Simulation summary

compound  symmetry  theory  wavenumber of the lowest-lying optical phonon at the Brillouin zone centre (negative if imaginary) [cm⁻¹]
TaPt₂  Immm  GGA-PBEsol  109.5